Computed values

Calculations on CsTl2CeCl6 (P21/c) with r2SCAN+U yield a magnetic moment per atom of 0.10 Bohr magnetons per atom.
With r2SCAN, we obtain for Ca2GdRuO6 (Pc) a magnetic moment per atom of 0.00 Bohr magnetons per atom.
Calculations on KRhU2S4 (Cmcm) with r2SCAN yield a magnetic moment per atom of 0.58 Bohr magnetons per atom.
With r2SCAN+U, we obtain for PbMgFe2O6 (R3) a magnetic moment per atom of 0.00 Bohr magnetons per atom.
Calculations on Co2In2Ga (Immm) with r2SCAN yield a magnetic moment per atom of 0.45 Bohr magnetons per atom.
With r2SCAN, we obtain for Hf2Co2Ir2ZnIn (P-4m2) a magnetic moment per atom of 0.00 Bohr magnetons per atom.
Calculations on La2Ni3IrSi4 (P-4m2) with r2SCAN yield a magnetic moment per atom of 0.00 Bohr magnetons per atom.
With r2SCAN, we obtain for Sr9In3O2 (P-3m1) a magnetic moment per atom of 0.00 Bohr magnetons per atom.
Calculations on Rb(UO2)2(C2O4)2(OH)·2H2O (P21/m) with r2SCAN+U yield a magnetic moment per atom of 0.00 Bohr magnetons per atom.
Calculations on Cs2AcPuO6 (Fm-3m) with r2SCAN+U yield a magnetic moment per atom of 0.00 Bohr magnetons per atom.
With r2SCAN+rVV10, we obtain for Cu(C3H4O3N)2·2H2O (P-1) a magnetic moment per atom of 0.03 Bohr magnetons per atom.
With r2SCAN, we obtain for Sc5Co2PdIn2 (P4/mbm) a magnetic moment per atom of 0.00 Bohr magnetons per atom.
With r2SCAN, we obtain for Fe4NiIr7 (P-3m1) a magnetic moment per atom of 0.09 Bohr magnetons per atom.
Calculations on Ag(BF4)3 (R3c) with r2SCAN yield a magnetic moment per atom of 0.12 Bohr magnetons per atom.
With r2SCAN, we obtain for Ta2WCr (P4/mmm) a magnetic moment per atom of 0.00 Bohr magnetons per atom.
Calculations on Na2PaTe3 (C2/m) with r2SCAN+rVV10 yield a magnetic moment per atom of 0.00 Bohr magnetons per atom.
With r2SCAN+rVV10, we obtain for Ba2CaNpS6 (P21/c) a magnetic moment per atom of 0.00 Bohr magnetons per atom.
With r2SCAN+U, we obtain for BaNiAtO6 (C2) a magnetic moment per atom of 0.11 Bohr magnetons per atom.
With r2SCAN, we obtain for Y4CoTe (Pnma) a magnetic moment per atom of 0.00 Bohr magnetons per atom.
With r2SCAN, we obtain for Fe3Zn5 (Cmmm) a magnetic moment per atom of 0.91 Bohr magnetons per atom.
With r2SCAN+U, we obtain for CoO(SO4) (C2/c) a magnetic moment per atom of 0.00 Bohr magnetons per atom.
Calculations on Eu2MnH6 (Fm-3m) with r2SCAN yield a magnetic moment per atom of 0.00 Bohr magnetons per atom.
Calculations on BaRuOF4 (Pbcm) with r2SCAN yield a magnetic moment per atom of 0.00 Bohr magnetons per atom.
With r2SCAN, we obtain for FeRh14Cu (Amm2) a magnetic moment per atom of 0.00 Bohr magnetons per atom.
With r2SCAN, we obtain for HfFeB4 (Pbam) a magnetic moment per atom of 0.00 Bohr magnetons per atom.
Calculations on CrPd2Pt (I-4m2) with r2SCAN yield a magnetic moment per atom of 0.00 Bohr magnetons per atom.
Calculations on SrCaCu2Ge2 (P-3m1) with r2SCAN yield a magnetic moment per atom of 0.07 Bohr magnetons per atom.
With r2SCAN, we obtain for Ba2Np2O7 (Imma) a magnetic moment per atom of 0.36 Bohr magnetons per atom.
With r2SCAN+rVV10, we obtain for Fr2KGdAt6 (Fm-3m) a magnetic moment per atom of 0.70 Bohr magnetons per atom.
Calculations on CrPd5Ag2 (I4/mmm) with r2SCAN yield a magnetic moment per atom of 0.00 Bohr magnetons per atom.
Calculations on Ni4B2S6O25 (P-3) with r2SCAN+U yield a magnetic moment per atom of 0.22 Bohr magnetons per atom.
With r2SCAN+U, we obtain for MgV2(PO4)2(OH)2 (P-1) a magnetic moment per atom of 0.00 Bohr magnetons per atom.